Computed values

## KAgMoBr$_{6}$ (C2/c)
r2SCAN+U+rVV10 results
net moment: 0.00 μB per atom